Computed values

When Fe4Ni3 (Immm) (-2.4% biaxial strain in the (001) plane) is calculated with PBEsol, the volume per atom is 11 Å^3/atom.
We ran PET-OMat-S (machine-learned potential) on ordered Ga0.5Al0.5N (P3m1) (-1% biaxial strain in the (0001) plane) and found that its volume per atom is 11 Å^3/atom.